{"compound": "O-site-doped ZnO (P63mc, [I]/([I]+[O]) = 2.78%, N_I = 1.2×10²¹ cm⁻³)", "system": "periodic neutral impurities, r2SCAN lattice of the undoped host, spin-orbit coupling neglected", "method": "TASK on r2SCAN geometries", "remark": "not checked against measurements", "number of conduction electrons per impurity atom": 1}
{"compound": "Si-doped β-Ga2O3 (C2/m, 2.5% of Ga sites substituted, 9.5×10²⁰ cm⁻³)", "system": "dopants: neutral and periodic, site neighbors: 4 O, lattice: undoped r2SCAN, SOC: off", "method": "HSE06 on r2SCAN geometries", "remark": "not checked against measurements", "number of conduction electrons per impurity atom": 1, "theoretical band gap E_g of the undoped host [eV]": 4.151}
{"compound": "Te-doped Si (Fd-3m, 3.12 at.% substitutional Te, 1.5×10²¹ cm⁻³)", "system": "periodic neutral impurities, r2SCAN lattice of the undoped host, spin-orbit coupling neglected", "method": "HSE06 on r2SCAN geometries", "remark": "not checked against measurements", "number of conduction electrons per impurity atom": 2, "theoretical band gap E_g of the undoped host [eV]": 1.142}
{"compound": "InGaZnO4 (R3m) with [Nb_Zn] = 7.7×10²⁰ cm⁻³ (6.25% of all Zn sites)", "system": "Ga and Zn on separate crystal planes, periodically arranged neutral dopants, cell fixed to the undoped r2SCAN one, spin-orbit interaction omitted", "method": "TASK on r2SCAN geometries", "remark": "not checked against measurements; one dopant per cell can't show mixed charge states; dopant states pin the Fermi level, so the carrier count is an estimate", "number of conduction electrons per impurity atom": 1.24}
{"compound": "GaN (space group P6_3mc) doped with 6.1×10²⁰ cm⁻³ of O replacing 1.39% of the N atoms", "system": "periodic neutral impurities, r2SCAN lattice of the undoped host, spin-orbit coupling neglected", "method": "LAK on r2SCAN geometries", "remark": "not checked against measurements", "number of conduction electrons per impurity atom": 1}
{"compound": "In2O3 (Ia-3) with H on 4.17% of the O sites (1.9×10²¹ cm⁻³)", "system": "periodic array of neutral dopants, at the undoped r2SCAN lattice, no spin-orbit coupling", "method": "DFT-r2SCAN", "remark": "not checked against measurements", "number of conduction electrons per impurity atom": 1}
{"compound": "InGaZnO4 (R3m) with Ge on 11.1% of the Ga sites (1.4×10²¹ cm⁻³)", "system": "crystal with Ga and Zn in separate layers, periodic array of neutral dopants, at the undoped r2SCAN lattice, no spin-orbit coupling", "method": "HSE06 on r2SCAN geometries", "remark": "not checked against measurements", "number of conduction electrons per impurity atom": 1, "theoretical band gap E_g of the undoped host [eV]": 2.995}
{"compound": "F-43m GaAs containing 3.4×10²⁰ cm⁻³ of Si_Ga defects (1.56% of Ga sites)", "system": "periodic neutral impurities, r2SCAN lattice of the undoped host, spin-orbit coupling neglected", "method": "DFT-r2SCAN", "remark": "not checked against measurements", "number of conduction electrons per impurity atom": 1}
{"compound": "InGaZnO4 (R3m) with Hf on 25% of the Zn sites (3.1×10²¹ cm⁻³)", "system": "crystal with Ga and Zn in separate layers, periodic array of neutral dopants, at the undoped r2SCAN lattice, no spin-orbit coupling", "method": "DFT-r2SCAN", "remark": "not checked against measurements", "number of conduction electrons per impurity atom": 2}
{"compound": "Bi-doped 3C-SiC (F-43m) with 6.25% of the Si sites substituted (3.0×10²¹ cm⁻³)", "system": "periodic neutral impurities, r2SCAN lattice of the undoped host, spin-orbit coupling neglected", "method": "HSE06 on r2SCAN geometries", "remark": "not checked against measurements", "number of conduction electrons per impurity atom": 1, "theoretical band gap E_g of the undoped host [eV]": 2.223}
{"compound": "F-43m SiGe containing 7.3×10²⁰ cm⁻³ of P_Si defects (3.12% of Si sites)", "system": "ordered alloy supercell, periodic charge-neutral doping, pristine r2SCAN lattice constants, SOC not included", "method": "TASK on r2SCAN geometries", "remark": "not checked against measurements", "number of conduction electrons per impurity atom": 1}
{"compound": "R3m InGaZnO4 with 6.25% of the O atoms replaced by F (3.1×10²¹ cm⁻³)", "system": "crystal with Ga and Zn in separate layers, periodic array of neutral dopants, site beside 1 Ga and 3 Zn, at the undoped r2SCAN lattice, site symmetry 3m, no spin-orbit coupling", "method": "HSE06 on r2SCAN geometries", "remark": "not checked against measurements; another form is close in energy, and other methods may prefer it", "number of conduction electrons per impurity atom": 1}